[ωB97M-V/C-PCM//B3LYP-D4] Ge–Si bond cleavage in GeH(OH)2-SiH3 (SiGe cluster model) by HF2⁻ and NH4⁺ in aqueous solution, 3 additional explicit water molecules, 1 M preassociated etchant, associative pathway (remark: this method missed its lab check; no saddle was found, so a constrained structure stands in for it): Gibbs energy of the first transition state relative to the separated reactants (Ge-F forms, 25 °C) = 53.1 kJ/mol
[LC-ωPBE-D3(BJ)/SMD//B3LYP-D4] NH2O⁻ attack on Si(SiH3)F2-H (a cluster representing silicon) with Si–H cleavage in water, with 3 extra explicit water molecules and 1 M etchant, via an associative route (remark: this method missed its lab check; in ωB97M-V/SMD it lies below a neighboring minimum, so is no barrier from that side): Gibbs energy of the first transition state relative to the separated reactants (Si-O forms and H transfer, 25 °C) = 25.7 kJ/mol
[LC-ωPBE-D3(BJ)/SMD//B3LYP-D4] aqueous oxidation of the Si-Ge bond of Si(OH)-Ge at a corner of a ten-atom cage cut from silicon and capped with H, as on a (111) face, with Si elsewhere (a cluster model of SiGe) by H2O2, multistep oxidation in 1 M etchant with 3 extra explicit solvent waters (remark: this method missed its lab check; in ωB97M-V/SMD it lies below a neighboring minimum, so is no barrier from that side): Gibbs energy of the first transition state relative to the separated reactants (Si-O forms and H transfer, 25 °C) = 77.9 kJ/mol
[ωB97M-V/C-PCM//B3LYP-D4] the aqueous cleavage of the Si-H bond of Si(SiH3)2F-H (a cluster model of silicon) by acid hydrolysis with H3O⁺, 3 further explicit waters, etchant at 1 mol/L, associative path (remark: this method missed its lab check; no saddle was found, so a constrained structure stands in for it; probably too high, as the hydronium must stay beside the bond): Gibbs energy of the first transition state relative to the separated reactants (Si-O forms, 25 °C) = 92.3 kJ/mol
[r2SCAN-D4/SMD//B3LYP-D4] aqueous cleavage of the Si-O bond of Si(OH)3-OH by acetic acid, with 3 extra explicit water molecules and 1 M etchant, via an associative route (remark: this method missed its lab check; no saddle was found, so a constrained structure stands in for it): Gibbs energy of the first transition state relative to the separated reactants (Si-O forms, 25 °C) = 56.5 kJ/mol
[ωB97M-V/SMD//B3LYP-D4] H2SO4-assisted Si(NHSiH3)2F-NHSiH3 + H2O reaction (aqueous Si–N cleavage, silicon nitride cluster model), 3 additional explicit water molecules, 1 M preassociated etchant, associative pathway (remark: this method missed its lab check; no saddle was found, so a constrained structure stands in for it): Gibbs energy of the first transition state relative to the separated reactants (Si-O forms, 25 °C) = 33.6 kJ/mol
[PBE0-D3(BJ)/SMD//B3LYP-D4] the aqueous oxidation of the Si-Si bond of SiH(SiH3)2-SiH3 (a cluster model of silicon) by H2O2, 4 further explicit waters, etchant at 1 mol/L, multistep oxidation (remark: this method missed its lab check; no saddle was found, so a constrained structure stands in for it): Gibbs energy of the first transition state relative to the separated reactants (Si-O forms, 25 °C) = 100.3 kJ/mol
[PBE0-D3(BJ)/SMD//B3LYP-D4] aqueous F⁻-induced Si–Si bond cleavage in SiH3–SiH3, a cluster model for silicon, cluster-continuum, 1 added explicit waters, etchant at 1 M, addition–elimination via an adduct (remark: this method missed its lab check; in ωB97M-V/SMD it lies below a neighboring minimum, so is no barrier from that side; with so few waters the separated reactants lie too high, so the etchant seems too reactive): Gibbs energy of the first transition state relative to the separated reactants (Si-F forms, 25 °C) = 24.1 kJ/mol